Simulation summary

## epsilon-In2S3
r²SCAN+rVV10 results
conduction-band density of states effective mass: 0.11 m₀
DOS effective mass md* for holes: 3.33 m₀
minimum interband spacing to the next-higher band over near-edge electron states: 1.54 eV
electron effective mass in the lightest direction: 0.11 m₀
heaviest principal electron mass: 0.11 m₀
energy of the lowest opposite-spin conduction state above the conduction band minimum: 0.00 eV

## CdZr(AsO4)2 (C2/m)
r²SCAN+rVV10 results
conduction-band density of states effective mass: 0.46 m₀
DOS effective mass md* for holes: 6.48 m₀
minimum interband spacing to the next-higher band over near-edge electron states: 0.74 eV
electron effective mass in the lightest direction: 0.43 m₀
heaviest principal electron mass: 0.53 m₀
energy of the lowest opposite-spin conduction state above the conduction band minimum: 0.00 eV